First-principles data

| compound | space group | system | method | remark | isotropic ⁸⁷Sr hyperfine coupling a [MHz] | axial ⁸⁷Sr hyperfine coupling b (A∥ = a + 2b) [MHz] |
|---|---|---|---|---|---|---|
| antiferrodistortive O3SrTi | - | Cd substituting for Ti, charge -1, spin 1/2, about C1 symmetry, nucleus: Sr with 11 O at 2.45 to 2.96 Å, 2.81 Å from the atom with the most spin | DD-PBE0 on HSE06 geometries | this charge is never the stable one; some of the distortion may be the host's own; the isotropic part lacks core polarization | 3.34 | -0.16 |
| monoclinic HfO2 | - | defect pair of Sr substituting for Hf and Nb substituting for Hf, charge 0, spin 1/2, about C1 symmetry, nucleus: Sr with 7 O at 2.33 to 2.47 Å, part of the defect, 2.37 Å from the atom with the most spin | HSE06 | this charge is never the stable one; the isotropic part lacks core polarization | -16.6 | -5.39 |
| monoclinic O2Zr | P2_1/c | defect pair of Sr substituting for Zr and Nb substituting for Zr, charge -2, spin 1/2, about C1 symmetry, nucleus: Sr with 7 O at 2.29 to 2.48 Å, part of the defect, 3.34 Å from the atom with the most spin | r2SCAN on HSE06 geometries | the isotropic part lacks core polarization | -0.01 | -0.11 |